F on O's site in amorphous InGaZnO4, at an O site originally bonded to Ga at 1.83 Å, In at 2.11 Å, In at 2.18 Å, In at 2.27 Å / hybrid DFT (HSE06) (remark: a learned potential made the glass; not checked against measurements; one site in one model) / reaction energy for filling the oxygen vacancy with ½F₂ (charge state 0 → +1, Fermi level at the CBM, negative if favorable) -4.35 eV / reaction energy for filling the oxygen vacancy with ½F₂ (charge state +2 → +1, Fermi level at the CBM, negative if favorable) -4.96 eV